ωB97M-V//ωB97X-D3(BJ) gives the gas-phase dissociation Co(NH2)(iPr-amd) → Co(iPr-amd) + NH2 (iPr-amd: N,N'-diisopropylacetamidinato) (remark: not checked against measurements) a BDE at 0 K of 3.65 eV.

DFT-r2SCAN predicts that an H atom (of a hydroxyl; nearest O at 1.016 and 2.77 Å; its O has Zn at 2.10 Å (which has 4 O), In at 2.15 Å (5 O), In at 2.23 Å (5 O); H at 1.260 Å) at two interstitial H from a split H2 (charge 0; as one H on metal and a hydroxyl; the metals nearest to either H are Zn at 1.8 Å, In at 2.0 Å, Zn at 2.5 Å, In at 2.6 Å and In at 2.6 Å) in amorphous In-Zn-O with In:Zn = 2:1 (remark: such values missed their lab check, which had only other elements; a learned potential made the glass) has a ²H C_Q of 0.173 MHz and an EFG asymmetry parameter η of 0.05.

r²SCAN on HSE06 geometries gives Sc substituting for Zr in monoclinic ZrO$_2$ (P2$_1$/c) (charge 0, spin 1/2, about C1 symmetry, nucleus: O with 3 Zr at 2.05 to 2.21 Å, 2.7 Å from the atom with the most spin) (remark: a lower, rearranged state exists; in a test radical the isotropic part was over 25% off the all-electron value) a ¹⁷O isotropic hyperfine coupling constant of -14.2 MHz and a ¹⁷O dipolar hyperfine coupling T (A∥ = a$_{iso}$ + 2T) of -12.5 MHz.

DFT-HSE06 predicts that Sn on In's site next to a vacancy of Zn in InGaZnO4 (P2/m) (with its cations ordered, on the In site with 6 O neighbours at a mean 2.19 Å, net spin 1 μB at charge 0 and 0 μB at charge -1) (remark: one charge is never the lowest (negative U)) has a ΔQ (0/-1) of 4.00 amu^½ Å and a largest shift in atomic position between the relaxed 0 and -1 charge states of 0.28 Å.

harmonic transition-state theory on optB88-vdW//rev-vdW-DF2 predicts that MoCl$_4$(ads) → MoCl$_3$(ads) + Cl(ads) on Mo(321) at a CH$_3$ precoverage of 7.2 nm⁻² (periodic surface cell of 1.11 square nanometres) (remark: the same calculation in rev-vdW-DF2 missed its lab check on clean surfaces' barriers; the saddle has no imaginary mode on a rigid slab; the layer rearranges into a higher form than its reference, and a lower one may exist; the search may have missed a lower arrangement of the layer; may be too fast, as any rise to the separated fragments isn't counted) has a log10 of the unblocked reaction probability per gas-surface encounter at 300 °C (no blocking by the layer) of 0.0.

r²SCAN on HSE06 geometries predicts that Pd on Ti's site in rutile TiO2 (P42/mnm) (charge +2, spin 1, about Cs symmetry, nucleus: O with 3 Ti at 1.91 to 2.10 Å, 2.7 Å from the atom with the most spin) (remark: a lower, rearranged state exists; in a test radical the isotropic part was over 25% off the all-electron value) has a ¹⁷O isotropic hyperfine coupling constant of -8.04 MHz and a ¹⁷O dipolar hyperfine coupling T (A∥ = a$_{iso}$ + 2T) of 3.56 MHz.

PBE0-D3(BJ)//ωB97X-D3(BJ) gives the reaction of Ga(NH$_2$)F$_2$ with NH$_3$ to form Ga(NH$_2$)$_2$F and HF in the gas phase a ΔH of reaction at 298 K of 40.9 kJ/mol.

HSE06 on r²SCAN geometries predicts that a Ga atom (bonded to 4 O; to 5 O without the defect; 2.87 Å from the defect) at interstitial H (charge -1; as a hydroxyl; nearest metals Ga at 2.3 Å, Ga at 2.5 Å, Ga at 2.6 Å, Ga at 2.7 Å and Ga at 2.9 Å) in amorphous In-Ga oxide (In:Ga = 1:5) (remark: such values missed their lab check; a learned potential made the glass; metals trap two of the electrons, and in HSE06 such forms are almost never as stable as charge +1; includes a lasting rearrangement of the glass; the sign means little, as η is near 1) has a quadrupole interaction constant C_Q of the ⁷¹Ga nucleus of 10.0 MHz.

DFT-HSE06 gives a-Y$_2$O$_3$/a-SiO$_2$ interface with a nearby oxygen vacancy (site in the amorphous SiO$_2$ film, 1.3 Å off interface 1, bonds to 2 silicon and 1 yttrium) (remark: one site in one model) a net spin moment of the cell at charge 0 of 0.00 Bohr magnetons and a shortest Si-Si distance across the vacancy in charge state 0 of 2.52 Å.

RPBE predicts that a single Au adatom at an A step (with a square microfacet) of Pt(111) (remark: the same calculation in r2SCAN+rVV10 missed its lab check on metal adatoms) has an adsorption energy at the step foot, relative to the free atom (negative = bound) of -2.753 eV.

PBEsol on rescaled r²SCAN geometries predicts that the V_Si–He complex in RuSi (Pm-3m) (He with 8 Ru and 6 Si neighbors) (remark: not checked against measurements) has an interstitial He–vacancy binding energy without zero-point correction (positive = attractive) of 4.42 eV and a zero-point-corrected vacancy binding energy E$_{bind}$ of interstitial He (ZPE from r2SCAN, positive when binding is favorable) of 4.45 eV.

DFT-PBEsol gives polar o-phase ZrO$_2$ (Pca2_1) doped with Mg on 3.12% of cation sites, with 1.56% of the O sites vacant for charge compensation and a further 1.56% vacant uncompensated (fully relaxed, one Zr$_{31}$MgO$_{62}$ SQS, lowest unconstrained polarization switching pathway found for 32 f.u.) (remark: not checked against measurements; may be too high; a path that begins at a vacancy wasn't tried) a switching barrier E$_b$ of 33.7 meV per formula unit.

harmonic transition-state theory on RPBE//rev-vdW-DF2 predicts that the reaction SiHBr2* → SiBr2* + H* on Si-terminated Mo5Si3(110) has a log10 of the rate constant of the forward reaction in s⁻¹ at 200 °C of 6.0, a log10 of the rate constant of the forward reaction in s⁻¹ at 300 °C of 7.3, a log10 of the rate constant of the forward reaction in s⁻¹ at 400 °C of 8.2 and a log10 of the backward rate constant in site⁻¹ s⁻¹ at 300 °C and unit coverages of 5.8.

ωB97M-V//ωB97X-D3(BJ) gives the gas-phase reaction ZrF$_4$(PH$_3$)⁻ (weakly bound complex) → ZrF$_4$⁻ + PH$_3$ (remark: not checked against measurements) an E$_{diss}$ at 0 K of 0.15 eV.

PBEsol on HSE06 geometries gives Ag substituting for Si in 4H-SiC (4H polytype, charge 0, spin 3/2, on the hexagonal site of Si, about C3v symmetry, nucleus: Si with 4 C at 1.88 to 1.89 Å, 6.18 Å from the atom with the most spin, mean of 3 alike) (remark: the isotropic part lacks core polarization) an isotropic ²⁹Si hyperfine parameter A$_{iso}$ of -0.75 MHz and a ²⁹Si anisotropic HFCC A$_{aniso}$ (A∥ = A$_{iso}$ + 2A_aniso) of -0.32 MHz.

B3LYP-D4/C-PCM with no outer waters predicts that the monoanion [Hf(C$_2$H$_3$O$_2$)$_2$(OH)$_3$(H$_2$O)]⁻ in water solution (pentagonal bipyramidal, singlet, ligand bound by 3 carboxyl O; ligand, in any protonation state: acetate) has a largest harmonic vibrational wave number ν̃ of 3848 cm-1.